Within r2SCAN meta-GGA, Pd9Ga2Te in P4/mmm is found to have an interband ε2 (0.5 eV) of 56, an interband ε2 (0.75 eV) of 40, an interband ε2 (1 eV) of 49, an interband ε2 (1.25 eV) of 47, an interband ε2 (1.5 eV) of 43 and an interband ε2 (2 eV) of 31.

Within r2SCAN meta-GGA, AlLa₂ in Pnma, #62 is found to have an interband ε2 (3 eV) of 11 and an interband ε2 (5 eV) of 5.1.

Within r2SCAN meta-GGA, Al₂GaY₃ in P3̄m1, #164 is found to have an interband ε2 (3 eV) of 15 and an interband ε2 (5 eV) of 4.7.

Within r2SCAN meta-GGA, InGa4Sn in P6/mmm is found to have an interband ε2 (3 eV) of 11 and an interband ε2 (5 eV) of 2.4.

GaNb₄SiC₂ in P6̄m2, #187 was studied in r2SCAN meta-GGA, where its interband ε2 (0.5 eV) equals 34, its interband ε2 (0.75 eV) equals 46, its interband ε2 (1 eV) equals 41, its interband ε2 (1.25 eV) equals 32, its interband ε2 (1.5 eV) equals 24 and its interband ε2 (2 eV) equals 21.

Ga₂AgBa₂ in C2/m, #12 was studied in r2SCAN meta-GGA, where its interband ε2 (0.5 eV) equals 41, its interband ε2 (0.75 eV) equals 42, its interband ε2 (1 eV) equals 31, its interband ε2 (1.25 eV) equals 22, its interband ε2 (1.5 eV) equals 20 and its interband ε2 (2 eV) equals 13.

Within r2SCAN meta-GGA, Zr4SnC2 in Cmcm is found to have an interband ε2 (3 eV) of 14 and an interband ε2 (5 eV) of 8.3.

W2NiIr in Pmm2 was studied in r2SCAN meta-GGA, where its interband ε2 (0.5 eV) equals 63, its interband ε2 (0.75 eV) equals 59, its interband ε2 (1 eV) equals 44, its interband ε2 (1.25 eV) equals 36, its interband ε2 (1.5 eV) equals 25 and its interband ε2 (2 eV) equals 22.

Within r2SCAN+rVV10, C₂₄H₁₂Cl₄N₄O₂S₈ in P1̄, #2 is found to have an interband ε2 (0.5 eV) of 0.09, an interband ε2 (0.75 eV) of 0.06, an interband ε2 (1 eV) of 0.04, an interband ε2 (1.25 eV) of 1.2, an interband ε2 (1.5 eV) of 2.0 and an interband ε2 (2 eV) of 0.17.

Within r2SCAN meta-GGA, In₄Mg₃ in Cmmm, #65 is found to have an interband ε2 (0.5 eV) of 119, an interband ε2 (0.75 eV) of 63, an interband ε2 (1 eV) of 43, an interband ε2 (1.25 eV) of 33, an interband ε2 (1.5 eV) of 34 and an interband ε2 (2 eV) of 21.

Sc2HfZn2 in Cmcm was studied in r2SCAN meta-GGA, where its interband ε2 (0.5 eV) equals 46, its interband ε2 (0.75 eV) equals 28, its interband ε2 (1 eV) equals 26, its interband ε2 (1.25 eV) equals 23, its interband ε2 (1.5 eV) equals 22 and its interband ε2 (2 eV) equals 20.

Ta₃NaN₅ in Cmcm, #63 was studied in r2SCAN meta-GGA, where its interband ε2 (0.5 eV) equals 9.0, its interband ε2 (0.75 eV) equals 9.6, its interband ε2 (1 eV) equals 7.0, its interband ε2 (1.25 eV) equals 9.6, its interband ε2 (1.5 eV) equals 7.0 and its interband ε2 (2 eV) equals 3.4.

RuCo₂YC in P4/mmm, #123 was studied in r2SCAN meta-GGA, where its interband ε2 (3 eV) equals 15 and its interband ε2 (5 eV) equals 10.

RhHf₂As in P2₁/m, #11 was studied in r2SCAN meta-GGA, where its interband ε2 (0.5 eV) equals 52, its interband ε2 (0.75 eV) equals 29, its interband ε2 (1 eV) equals 24, its interband ε2 (1.25 eV) equals 25, its interband ε2 (1.5 eV) equals 20 and its interband ε2 (2 eV) equals 16.

Within r2SCAN meta-GGA, Cu₂IrBa in R3̄m, #166 is found to have an interband ε2 (0.5 eV) of 16, an interband ε2 (0.75 eV) of 31, an interband ε2 (1 eV) of 25, an interband ε2 (1.25 eV) of 19, an interband ε2 (1.5 eV) of 18 and an interband ε2 (2 eV) of 17.

MgNi4Ga8 in I4/mmm was studied in r2SCAN meta-GGA, where its interband ε2 (3 eV) equals 14 and its interband ε2 (5 eV) equals 11.